Al$_{2}$CGe (space group P6$_{3}$/mmc, No. 194) | r2SCAN | K$_{0}$ 130 GPa
AlBaCdF$_{7}$ (space group P2/c, No. 13), ion: Mn2+ | r2SCAN+U, scaled to measurement | Mn²⁺ emission energy (r2SCAN+U) 2.31 eV
CoNi2Ga4 (space group I4/mmm) | r2SCAN | maximum local magnetic moment 1.07 Bohr magnetons | saturation magnetisation μ_0M_s 0.15 T | Fermi-level spin polarization magnitude 13 % | E(lowest non-FM order) − E(FM) 12 meV per magnetic atom
Mg3CdTe4 (space group P63/mmc) | r2SCAN+rVV10 | K$_{0}$ 53 GPa
KZr18C9Br18 (space group P-3m1) | r2SCAN | G 16 GPa | E 39 GPa
Al$_{2}$CaIr$_{2}$ (space group I4/mmm, No. 139) | r2SCAN | total magnetic moment per atom 0.00 Bohr magnetons per atom
Cs6CaV2O8Te (space group P-3m1) | r2SCAN | G 10 GPa | E 27 GPa
KSc18B30Sb6 (space group P-31m) | r2SCAN | volumetric mass density 4.23 g cm⁻³ | signed distance to the hull of all other phases (positive above) 68 meV atom⁻¹ | cohesive energy (E$_{coh}$) 5.80 eV/atom | N(E$_{F}$) 0.35 per eV per atom
AuBr$_{32}$Cl$_{16}$Sr$_{16}$Tl$_{15}$ (space group P2, No. 3) | r2SCAN+rVV10 | K$_{0}$ 23 GPa
HNa$_{5}$O$_{3}$ (space group Cmc2$_{1}$, No. 36) | HSE06 | calculated smallest direct gap 3.63 eV
BaO$_{7}$W$_{2}$ (space group P-3, No. 147) | HSE06 | calculated energy gap 3.76 eV
LiMnPO4 (space group Imma) | r2SCAN+U | G 60 GPa | E 157 GPa
Bi$_{4}$Rh(211) slab (space group Ia-3d, No. 230) | r2SCAN+rVV10 | surface energy 0.62 J/m2
Be$_{3}$Te$_{4}$Zn (space group Pmn2$_{1}$, No. 31) | HSE06 | calculated smallest direct gap 2.79 eV
InO$_{4}$P (space group Pnma, No. 62), carriers: electrons | HSE06 with spin-orbit coupling where it matters, over all directions | electron effective mass 0.46 mₑ
MgN$_{4}$Si$_{2}$Zn (space group Pc, No. 7) | r2SCAN | volume 10.4 Å³/atom